Simulation summary

Within PBEsol (partly with r²SCAN force constants) + T-matrix, Sb incorporated on the C sublattice (SbC) in 3C-SiC (charge +1) (remark: not checked against measurements; the defect's scattering is probably a little low; a weak resonance can come from the cell's size) is found to have a ν_res for phonon scattering of 3.8 THz.

W incorporated on the Al sublattice (WAl) in 2H-AlN (charge +1, 2 unpaired electrons) was studied in HSE06 (partly with r²SCAN force constants) + T-matrix (remark: not checked against measurements; the defect's scattering is probably a little low; a weak resonance can come from the cell's size; leaves out scattering by the defect's spin or reorientation), where its ν_res for phonon scattering equals 2.3 THz.

Substitutional La (LaC) in diamond (C) (charge -1) was studied in r²SCAN + T-matrix (remark: not checked against measurements), where its ν_res for phonon scattering equals 4.3 THz.

Al at an interstitial site (Al(i)) in zinc-blende GaAs (F-43m) (charge +1) was studied in r²SCAN + T-matrix (remark: not checked against measurements; the defect's scattering is probably a little low; a weak resonance can come from the cell's size), where its ν_res for phonon scattering equals 3.7 THz.

Within HSE06 (partly with r²SCAN force constants) + T-matrix, substitutional Fe (FeSi) in diamond cubic Si (charge -1, 1 unpaired electron) (remark: not checked against measurements; leaves out scattering by the defect's spin or reorientation; rough, as its electronic state depends on the k-points) is found to have a ν_res for phonon scattering of 1.8 THz.